Calculated properties

[GGA-PBEsol] MnMoS3 [P2_1/m, #11], with the lattice vectors of TiMoS3: mean NN distance = 2.325 Å, average Mn-site bond length (6 nearest neighbors) = 2.365 Å
[GGA-PBE] GeBi2Te4, nanosheet, both in-plane lattice constants changed by +1% (remark: doubtful): electron affinity χ = 4.44 eV